## amorphous In-Ga-Zn-O (In:Ga:Zn = 2:1:2), In atom (bonded to 6 O at 2.06 to 2.27 Å), quenched, defect-free, sample ID 5
HSE06 on r2SCAN geometries results
remark: such values missed their lab check, which had only other elements; a learned potential made the glass
QCC C_Q for In-115: 208 MHz

## OH-terminated amorphous InGaZnO4 (6.9 OH nm⁻²), C atom (bonded to 3 H and N; C-N 1.46 Å) of intact adsorbed ZrCp(NMe2)3, adsorbed at an areal density of 0.86/nm²
PBEsol ΔSCF on r2SCAN+rVV10 geometries results
remark: not checked against measurements; one small patch, and a learned potential made the glass; the surface is metastable, as it has a lower form; at best metastable, as a reacted form is lower
carbon 1s binding energy minus that of carbon bonded to 3 hydrogen atoms and one nitrogen atom in gaseous ZrCp(NMe2)3: -1.35 eV

## bulk NiO (Fm-3m), etch reaction NiO(s) + 2 HCl(g) + pyridine(g) → NiCl2(py)(g) + H2O(g) (py = pyridine)
HSE06-D3(BJ)//r2SCAN+rVV10 results
remark: only r2SCAN+rVV10 has a lab check's verdict
overall ΔE per removed atom: -0.51 eV

## 3C-SiC, B-on-C substitution, net magnetization 1 μB (q = 0), 0 μB (q = -1)
HISS results
remark: from an extrapolated curve; such barriers missed their lab check, and real ones can be far lower
classical hole-capture energy barrier from the crossing of the configuration-coordinate curves, initial charge -1: 0.14 eV

## O vacancy near the interface in ZrO2/SiO2/Si(001), 0.1 Å inside a-SiO2, from interface 3, the second interface of SiO2 with ZrO2, at a 3-fold Zr-coordinated site
HISS results
remark: one site in one model; shallow levels aren't counted
charge state of lowest formation energy with EF at the silicon valence band edge: 1 e
stable charge state at the Si CBM: 0.00 e

## baddeleyite-type HfO2, defect pair of a Ca-on-Hf substitution and a N-on-O substitution, charge +1, spin 1, on the O site with 3 Hf at a mean 2.08 Å, about C1 symmetry, nucleus: Ca with 6 O at 2.14 to 2.43 Å and 1 N at 2.37 Å, part of the defect, 2.37 Å from the atom with the most spin
r2SCAN on HSE06 geometries results
quadrupole coupling constant e²qQ/h of ⁴³Ca: -2.93 MHz
integrated spin magnetization in the atom's Voronoi volume: 0.022 electrons

## Ge(100)-(2×1), with one H on each dimer atom, after adsorbing 3.1 HCl per nm², reaction HCl(g) → HCl(surface, split or whole), 1.28 nm² cell
RPBE//r2SCAN+rVV10 results
remark: r2SCAN+rVV10 missed its lab check on metals; a rebuilt layer, which a real surface needn't reach
mean reaction energy between zero coverage and this coverage: -0.09 eV
mean differential reaction energy over the coverage step from 2.3 per nm² to this coverage: 0.08 eV

## bixbyite In2O3, defect pair of a Mg-on-In substitution and a Si-on-In substitution, most favourable atomic arrangement for each defect charge
HSE06 hybrid DFT results
remark: not checked against measurements
formation energy change ΔE_form of the defect in charge state 0 for a -1.5% hydrostatic change in cell volume: -203 meV
formation energy change ΔE_form of the defect in charge state 0 for a +1.5% hydrostatic change in cell volume: 181 meV
ΔEf at -2% biaxial strain in the (001) plane, lowest-energy defect orientation, q = 0: -403 meV
ΔEf at +2% biaxial strain in the (001) plane, lowest-energy defect orientation, q = 0: 83 meV
ΔE_form (-1% strain, uniaxial stress ∥ [110], q = 0, most stable orientation): -70 meV
ΔE_form (+1% strain, uniaxial stress ∥ [110], q = 0, most stable orientation): -11 meV

## zinc-blende BN, defect pair of a C-on-N substitution and a Mg-on-B substitution, charge -1, spin 1/2, about C3v symmetry, nucleus: B with 4 N at 1.56 to 1.57 Å, 2.71 Å from the atom with the most spin, mean of 3 alike
HSE06 hybrid DFT results
remark: in a test radical the isotropic part was over 25% off the all-electron value
smallest-magnitude principal value of the ¹¹B hyperfine tensor: -0.85 MHz
intermediate-magnitude principal value of A(¹¹B): -1.53 MHz
¹¹B hyperfine tensor eigenvalue of largest magnitude: 2.16 MHz
core contribution to A_iso(¹¹B): 0.20 MHz

## Co (Fm-3m), self-supporting film (orientation (100), thickness 2.94 nm), 17-layer slab
RPBE on rescaled PBEsol geometries results
remark: this method missed its lab check on elements' work functions
WF: 4.37 eV

## Mn diffusion along the coincidence interface of Cu(111) with C-terminated 3C-SiC(-1-1-1), 13:9 coincidence cell, rotation angle 13.9°, SiC strained by -1.4% and -1.4%
r2SCAN meta-GGA results
remark: this method missed its lab check; an idealized interface
ΔE_sub of Mn relative to the most stable Mn state there: 0.00 eV
energy of the Mn_Cu–v_Cu pair above the most favourable Mn configuration there: 0.43 eV

## hydrogenated amorphous silicon, with 10% H (modelled as H12Si108), reaction Si-H + CH3OH → Si-OCH3 + H2 of one molecule with one Si-H bond, at one 1.49 Å bond picked for a low product, with the attacked Si bonded to 1 H and 3 Si, and the leaving H to 1 Si
transition-state theory on r2SCAN+rVV10 results
remark: not checked against measurements; a learned potential made the glass; some cells of the glass have a lower form; may be several orders of magnitude too high; no tunnelling or back reaction
log10 of the reaction rate per bond in s⁻¹ at 25 °C, in equilibrium with the gas at 1 bar: -14.7

## antipolar orthorhombic Pbca ZrO2 with a praseodymium cation fraction of 6.25% and a compensating oxygen-vacancy concentration of 1.56% of O sites, relaxed lattice parameters and positions (zero stress), one Zr30Pr2O63 SQS, no configurational averaging
DFT (PBEsol) results
remark: not checked against measurements
energy difference from the polar Pca2_1 phase, E − E(Pca2_1): -4.8 meV per formula unit

## zinc-blende GaAs, defect pair of a S-on-As substitution and an interstitial H atom, charge 0, C3v symmetry, atom: the defect's H, with 1 Ga as neighbours
r2SCAN meta-GGA results
Einstein frequency along the stiffest axis (all other atoms fixed): 1719 1/cm
second-highest vibrational wavenumber from the single-atom partial Hessian (all other atoms frozen): 752 1/cm
lowest vibrational wavenumber from the single-atom partial Hessian (all other atoms frozen): 751 1/cm

## Mo(C6H6)2* → Mo(C6H6)* + C6H6* on NH-precovered Mo(110) (9.1 NH/nm²), surface cell area 1.75 nm²
optB88-vdW//rev-vdW-DF2 results
remark: the same calculation in rev-vdW-DF2 missed its lab check on clean surfaces' barriers; the layer has a lower arrangement that the search missed; the barrier may be too high, as the path starts above the reactants' lowest state; the saddle has no imaginary mode on a rigid slab; any barrier to entering the layer is left out; DFT didn't follow the whole path
saddle-point energy with respect to the gaseous reactant: -0.05 eV

## normal Si–Si bond plus one extra H atom near the interface of SiO2 with strain-relaxed Si0.25Ge0.75(001), 0.7 Å from interface 2 on the Si0.25Ge0.75 side
HSE06 hybrid DFT results
remark: one site in one model
net spin magnetic moment in charge state +1: 0.00 μB
minimum bond length at the H atom (H–Si bond), charge state +1: 1.651 Å
IAO charge of the H atom, charge state +1: -0.18 e

## non-crystalline In-Zn oxide of metal composition In:Zn = 2:1, O atom (neighbours Zn at 1.92 Å (which has 4 O), Zn at 2.02 Å (5 O), In at 2.15 Å (5 O), In at 2.23 Å (6 O)), pristine, quenched model 7, 1 eV broadening, energies calibrated against the measured ZnO peak
LAK with a full core hole on r2SCAN geometries results
remark: such values missed their lab check; a learned potential made the glass
rising-edge energy at 0.25 Mb in the O K-edge absorption spectrum: 531.76 eV
O K-edge XAS centroid (528–548 eV): 538.43 eV
O K-edge NEXAFS peak position (1st of 4): 533.1 eV
energy of the 2nd of 4 peaks in the O K-edge XANES: 537.5 eV
O K-edge XAS peak energy E_peak (3rd of 4): 538.8 eV
location of the 4th of 4 maxima in the O K-edge absorption cross-section: 544.2 eV

## NH2NH on Ru(0001) precovered with C7H11 (2,4-dimethylpentadienyl) at 1.3 per nm², 1.59 nm² cell, dmpd: 2,4-dimethylpentadienyl
r2SCAN+rVV10//rev-vdW-DF2 results
remark: the same calculation in rev-vdW-DF2 missed its lab check on clean surfaces
formation energy referenced to gas-phase NH3 and H2: 0.35 eV

## product complex of the gas-phase protolysis MnCp2 + HCOOH → Mn(HCOO)Cp + CpH, sextet
ωB97M-V//ωB97X-D3(BJ) results
remark: not checked against measurements; a ground state's spin is unsure
H_rel (298 K, separated reactants as zero): -75.5 kJ mol⁻¹

## hydroxylated m-ZrO2(001) slab with 7.5 bridge-bonded OH per nm² of surface, O atom (in C6H17HfN2O; bonded to H and Hf, and to Zr of the surface) of the adsorbed product of the step O-Hf(NEtMe)3* + H2O → O-Hf(NEtMe)2(OH)* + HNEtMe (earlier: Hf(NEtMe)4 binds at O-H and loses NEtMe as HNEtMe), adsorbed at an areal density of 0.93/nm²
HSE06 ΔSCF on r2SCAN+rVV10 geometries results
remark: its lab check passed, but had no case like this; the product may have lower forms
BE(O 1s) relative to E_vac of the surface prior to adsorption (single-line experimental calibration): 536.73 eV
ΔBE(O 1s) vs. the substrate peak: 1.68 eV

## monoclinic Ga2O3, defect pair of a Ca-on-Ga substitution and the O vacancy, most favourable atomic arrangement for each defect charge
DD-r2SCAN results
remark: not checked against measurements
lowest of the three principal elastic dipole components, charge +1, Fermi level pinned to the VBM (positive = lattice dilation): 5.8 eV
middle principal elastic dipole moment at charge +1, Fermi level at VBM (sign convention: positive expands the crystal): 11.5 eV
largest elastic dipole eigenvalue at charge +1, Fermi energy at the valence-band maximum (positive if the lattice expands): 15.8 eV

## amorphous Zn2SiO4, reaction Si-O + CH3OH → Si-OCH3 + H-O of one molecule with one Si-O bond, at one 1.62 Å bond picked as typical, with the attacked Si bonded to 4 O, and the leaving O to 1 Si and 2 Zn at angles of 120° and 141° to the bond
PBE0-D3(BJ) on r2SCAN+rVV10 geometries results
remark: the same calculation in r2SCAN+rVV10 missed its lab check on reaction energies; a learned potential made the glass; other bonds change too; the search is unsure in glasses with a metal
reaction energy relative to the gas-phase molecule and the pristine glass (negative = exothermic): 1.65 eV

## isolated W adatom on Cu(111) with 25% Pd in the top layer
transition-state theory on RPBE with r2SCAN+rVV10's prefactor results
remark: not checked against measurements; the added element's arrangement is assumed; only a scale, as the barrier is under 3 kT
site-to-site jump frequency per path along the easiest direction at 250 °C: 1.2e+11 s⁻¹
site-to-site jump frequency per path along the easiest direction at 400 °C: 2.1e+11 s⁻¹

## the aqueous oxidation of the Si-Si bond of SiHF-Si on an edge of a ten-atom cage cut from silicon and capped with H, as on a (100) face (a cluster model of silicon) by H2O2 with NH3, 3 further explicit waters, etchant at 1 mol/L, its parts already together, multistep oxidation
B3LYP-D4/C-PCM results
remark: this method missed its lab check
free-energy increase ΔG at 25 °C between the two states identified by ωB97M-V as setting the barrier: 11.5 kJ mol⁻¹

## TaBr5* on Si-terminated TaSi2(10-12) precovered by N(CH3)2* at 3.9 nm⁻², surface cell area 1.53 nm²
r2SCAN+rVV10//rev-vdW-DF2 results
remark: the same calculation in rev-vdW-DF2 missed its lab check on clean surfaces; it may split as it lands
adsorbate binding energy (negative = attractive): -0.78 eV

## W (Im-3m), defect pair of Zr on a lattice site and a W vacancy, lowest-energy state along the hop path
DFT (PBEsol) results
remark: this method missed its lab check
lowest eigenvalue of the elastic dipole tensor (positive for lattice expansion): -6.9 eV
intermediate principal elastic dipole component (sign convention: positive = expansive): -0.9 eV
largest principal value of the elastic dipole tensor (positive for lattice expansion): -0.9 eV

## adsorbate-free hexagonal-phase La2O3(0001), ordered monolayer of the amine C8H19N (R-NH2 → RNH2*, R = octyl), grafting density 4.99 molecules/nm², 2 per simulation cell
optB88-vdW on rev-vdW-DF2 geometries results
remark: this kind of calculation missed its lab check; such changes were mostly too negative
ΔWF upon coating (vacuum-level offset, band bending not included): -1.42 eV

## diamond cubic Si (Fd-3m), Bi on Si's site next to Sb on Si's site, net spin 0 μB at charge +2 and 1 μB at charge +1
r2SCAN meta-GGA results
remark: the pair isn't bound at some charges; depends on the cell's size; such barriers missed their lab check, and real ones can be far lower
electron capture barrier from Marcus theory (initial charge state +2): 0.96 eV
classical hole-capture energy barrier from the crossing of the configuration-coordinate curves, initial charge +1: 0.85 eV
ΔEb for h⁺ capture (Marcus), initial charge state +1: 2.13 eV

## CHCHCHCHCH on Pt(111)
rev-vdW-DF2 results
remark: this method missed its lab check
formation energy referenced to gas-phase CH4 and H2: 4.28 eV

## single O atom inserted into amorphous W2C, mean of the supercells, without zero-point correction
RPBE on rescaled r2SCAN geometries results
remark: not checked against measurements; a most stable site has a host atom moved to another place, and a lower one may have been missed; a learned potential made the glass
solution energy per atom at the energetically most favourable site, relative to spin-triplet O2(g): -1.89 eV

## gas-phase oxidative-addition TS for RhCl(CO) + PH3 → RhH(PH2)Cl(CO), triplet pathway
ωB97X-D3(BJ) results
breaking phosphorus–hydrogen bond distance: 2.13 Å
MBO(P–H) for the breaking bond: 0.19
incipient Rh–P bond distance: 2.19 Å
Mayer bond index for the forming Rh-P bond: 1.15
incipient Rh–H bond distance: 1.57 Å
Mayer bond index for the forming Rh-H bond: 0.73

## clean (100) facet of TiC, ordered monolayer of the thiol C4H10S (R-SH → RS* + ½ H2, R = butyl)
rev-vdW-DF2 results
remark: not checked against measurements; a small difference, which magnifies errors
energy change per molecule added on taking the packing density from 3.57 to 4.29 per nm² (negative if energy is released): 0.2 eV
energy change per molecule added on taking the packing density from 4.29 to 5.36 per nm² (negative if energy is released): -1.0 eV